First-principles data

Compound & Symmetry & Case & Functional & Surface energy per unit area [J/m²] \\
\hline
Ti3VC2P2 & P3m1, #156 & (11-20) surface plane, 6.2 Å film & r2SCAN & 2.44 \\
Co3Zn & P-6m2, #187 & (11-20) surface plane, 6.3 Å film & PET-OMat-S (machine-learned potential) & 1.99 \\